Simulation summary

CaF$_{2}$ (#225), $\mathrm{O_{F}}$-$\mathrm{H_{i}}$ complex, charge 0, atom: Ca with 7 F at 2.32 to 2.43 Å, 1 H at 2.33 Å and 1 O at 2.40 Å, 2.3 Å from the defect; PBEsol ΔSCF on r2SCAN geometries (remark: such values missed their lab check, which had only other elements); Ca 2p core-electron binding energy shift (ΔCEBE) relative to the pristine lattice -0.22 eV